Calculated properties

crystal	space group	case	measured	method	remark	result
Al3Ti4	No. 191	-	-	rMS-RPBEl	-	formation energy -0.35 eV per atom
ZnCdMg2O4	No. 115	at 4 GPa	-	DFT (r2SCAN)	-	change in volume -2.911 %
BaGe2I6	No. 166	-	-	rVV10	-	elastic constant C13 11.42 GPa; elastic constant C33 24.38 GPa; elastic constant C44 7.81 GPa; Poisson's ratio (Hill average) 0.292
MgMnPt2	Pmmm	at 1.5 GPa	-	HSE12	-	calculated band gap 0.00 eV
cubic antiperovskite SnCa3O	-	-4.5% axial strain in the [111] direction	-	AM05+SOC	-	calculated band gap 0.00 eV
Cu2ZnSnSeTe3	Cm	-	-	DFT (r2SCAN)	-	shortest distance from Se to its first shell of neighbours 2.424 Å; longest distance from Se to its first shell of neighbours 2.627 Å
BaSiS3	C2/m	-	-	DFT (PBEsol)	-	volume 24.3 Å³ per atom
Al2CuAgSe4	No. 82	-	-	PET-MAD-S 1.6+D3(BJ) (machine-learned potential)	without LO-TO splitting	highest zone-center phonon frequency 369 cm⁻¹
Sc4TiVNi6	C2/m	at 5 GPa	-	r²SCAN+rVV10	-	volume 14.1 Å³ per atom
Sn6SeTe5	No. 12	keeping the Pb6SeTe5 lattice	-	hybrid DFT (HSE06)	-	calculated band gap 0.39 eV
Al3PtCo2	No. 123	-	-	DFT (PBEsol)	-	elastic constant C33 258.9 GPa; elastic constant C44 117.6 GPa; Poisson's ratio (Hill average) 0.277; longitudinal speed of sound in a polycrystal 6.151 km/s; transverse speed of sound in a polycrystal 3.418 km/s; elastic Debye temperature 491.2 K
zinc thioaluminate	No. 166	-	ZnAl2S4 (layered hexagonal): band gap = 4.36 eV	GW (G₀W₀@r²SCAN)	-	calculated band gap 2.84 eV